{"formula": "Na3LiGa4S8", "sg": "P-4", "xc": "DFT-LDA", "electron effective mass [m_0]": 0.29}
{"formula": "monoclinic Hf₂TiS₆", "sg": "#12", "case": "2D slab, number of layers: 1", "xc": "GGA-PBE", "electron effective mass [m_0]": 0.49}
{"formula": "Nb2SeS3Br4", "sg": "Cm", "case": "sheet, 1 layer", "xc": "PBE+D3(BJ)", "electron effective mass [m_0]": 0.88}
{"formula": "triclinic In₂Ga₃AlAs₅P", "sg": "#1", "xc": "PBE+D3", "electron effective mass [m_0]": 0.03}
{"formula": "ZnSc2S4", "sg": "Fd-3m", "xc": "r²SCAN", "electron effective mass [m_0]": 0.30}
{"formula": "monoclinic ZnCdGeSiO₆", "sg": "#7", "xc": "r²SCAN", "electron effective mass [m_0]": 0.27}
{"formula": "CdI2-type GeI₂", "sg": "#164", "case": "2D slab, 2-layer-thick film", "xc": "DFT-LDA", "electron effective mass [m_0]": 0.21}
{"formula": "monoclinic La₃YTa₂Nb₂O₁₆", "sg": "#5", "xc": "r²SCAN", "electron effective mass [m_0]": 2.81}